DFT results

According to TM, TiFe4Ir (F-43m) (spins up-up-down-down) has a net magnetic moment μ of 0.0 μB/atom.
According to DFT (LDA), CaFeAs2O6 (R3) has a net magnetic moment μ of 0.4 μB/atom.
According to r²SCAN+rVV10, orthorhombic CrTe₅ (Cmcm, orthorhombic) has a net magnetic moment μ of 0.3 μB/atom.
According to DFT-HSE06, trigonal Mn₂N (P3̄1m, trigonal) (↑↑↓) has a net magnetic moment μ of 0.6 μB/atom.
At the HSE12s level, orthorhombic MnFePtCo (Imm2, orthorhombic) (-3.6% strain applied along the [100] axis) (remark: doubtful: it relaxed to a cell whose proportions differ from the given one's by over 8%) shows a net magnetic moment μ of 0.0 μB/atom.
According to AM05, Sr2ScRuO6 (C2/m) has a net magnetic moment μ of 0.3 μB/atom.
At the DFT (LDA) level, BaNi4InO7 (F-43m) (spins up-up-down-down) shows a net magnetic moment μ of 0.0 μB/atom.
According to DFT-PBEsol, trigonal Li₁₄Mn₂O₉ (P3̄, trigonal) (biaxial ε∥ = +2%, (0001) plane) has a net magnetic moment μ of 0.4 μB/atom.